Crystal	Space group	System	Method	Result
rhombohedral AgBi2RuO6	R3	-	r2SCAN	volume per atom 14.0 Å³ per atom
KNa2GdBr6	R3	-	r2SCAN+rVV10	net spin moment 0.70 μB/atom
monoclinic Tl2SrBe2F8	C2	-	r2SCAN+rVV10	n(Tl 6s) per atom summed over filled states 1.8; Tl 6s-band center vs. VBM (occupied states) -1.53 eV; n(Tl 6p) per atom summed over filled states 0.5; Tl 6p-band center vs. VBM (occupied states) -3.12 eV; n(F 2p) per atom summed over filled states 5.6; F 2p-band center vs. VBM (occupied states) -2.82 eV
Nb3NiC	Cmcm	-	r2SCAN	PDOS(E_F) of niobium 4d orbitals per eV per atom of Nb 0.82; PDOS(E_F) of nickel 3d orbitals per eV per atom of Ni 0.74; PDOS(E_F) of carbon 2p orbitals per eV per atom of C 0.064
monoclinic CeZrTaN3	P2_1/m	-	r2SCAN	colour parameter L* 71; CIELAB a* 1; CIELAB yellow-blue coordinate b* 9; metric chroma C*_ab 9
monoclinic PbAc2MgO6	P2_1/c	-	r2SCAN + spin-orbit coupling	SOC-induced valence-band spin splitting 0.00 meV; valence-band linear Rashba/Dresselhaus spin-splitting coefficient 0.00 eV Å; conduction band spin-splitting energy 0.00 meV; SOC-induced spin-splitting parameter α (conduction band) 0.00 eV Å
monoclinic CaHfGeO5	C2/c	-	r2SCAN	effective mass of electrons along the crystallographic b axis 0.42 m_e; electron effective mass at 19° from the normal to the bc plane 0.46 m_e; effective mass of electrons at an angle of 19° to the crystallographic c axis 0.53 m_e
monoclinic YBC	C2/m	-	r2SCAN	V_zz at the C nucleus -2.99 ×10²¹ V/m²; EFG asymmetry parameter η at the C site 0.05
triclinic NaVTcS3	P-1	-	HSE06	calculated min. direct gap 0.94 eV
tetragonal La2Ni4Sb3As	P-4m2	-	r2SCAN	ε″ (interband, 3 eV) 10; ε″ (interband, 5 eV) 8.0
MgSiO3 ilmenite	-	-	r2SCAN shifted to the HSE06 gap	absorption threshold for vertical transitions at α = 1 μm⁻¹ 8.27 eV; calculated absorption onset energy minus bandgap 0.13 eV; absorption threshold for vertical transitions at α = 10 μm⁻¹ 8.81 eV; direct absorption coefficient at 589 nm 0.00 per μm; ideal solar conversion efficiency of a 0.5 micron thick PV cell without phonon-assisted absorption 0.0 %
orthorhombic HgCdS2	Pmn2_1	-	r2SCAN+rVV10	elastic tensor component C11 83.1 GPa; elastic tensor component C12 55.2 GPa; elastic tensor component C13 48.2 GPa; elastic tensor component C22 81.4 GPa; elastic tensor component C23 47.2 GPa; elastic tensor component C33 93.8 GPa
tetragonal LaNi2SbP	P4/nmm	-	r2SCAN	ε″ (interband, 3 eV) 9.9; ε″ (interband, 5 eV) 9.0
trigonal NaAgRuCl6	P-31c	-	r2SCAN	electron mass m* in the basal (ab) plane 1.5 m_e; electron effective mass along the c axis 43 m_e
tetragonal Sc2ZrZn	P4/mmm	-	r2SCAN	real permittivity ε′ at 633 nm 0.98; imaginary part of the dielectric constant at a wavelength of 633 nm 17
Mg3IrZn2	P2/m	-	r2SCAN	shear modulus μ 43.7 GPa; tensile modulus 112 GPa; Poisson's coefficient ν 0.28; ρ_calc 6.81 g/cm^3; B 82.4 GPa; universal elastic anisotropy index 2.9
Ca2Rh4Sn3Sb	P-4m2	-	r2SCAN	colour parameter L* 78; CIELAB a* 3; CIELAB yellow-blue coordinate b* 12; metric chroma C*_ab 12
orthorhombic Sr2NiSi	Amm2	-	r2SCAN	resistivity–mean free path product along the worst axis 126 ×10⁻¹⁶ Ω m²
tetragonal HfTi2InB	P4/mmm	-	r2SCAN	calculated band gap with SOC 0.00 eV
Cs2Tl3NpO6	C2/m	237Np Mössbauer spectrum	r2SCAN	neptunium isomer shift referenced to NpAl2 -81 mm/s; Mössbauer quadrupole coupling of neptunium -68.83 mm/s; V_zz at the Np nucleus -35.2 ×10²¹ V/m²; EFG asymmetry parameter η at the Np site 0.23
triclinic C12H17ClN2OS	P-1	-	r2SCAN+rVV10	electron effective mass at 15° from the normal to the bc plane 11 m_e; electron effective mass m_e* at 10° to [01−1] 18 m_e
orthorhombic NdPd2Si	Pnma	-	r2SCAN	colour parameter L* 78; CIELAB a* -2; CIELAB yellow-blue coordinate b* 8; metric chroma C*_ab 8
rhombohedral Pb5Te4S	R-3m	-	r2SCAN+rVV10	Pb–S nearest-neighbor distance 3.03 Å; Pb–Te nearest-neighbor distance 3.23 Å
tetragonal Rb5AgPoO2	P4/mmm	-	r2SCAN shifted to the HSE06 gap + spin-orbit coupling	ordinary refractive index at 589 nm 2.00; index of refraction along c at a wavelength of 589 nm 2.15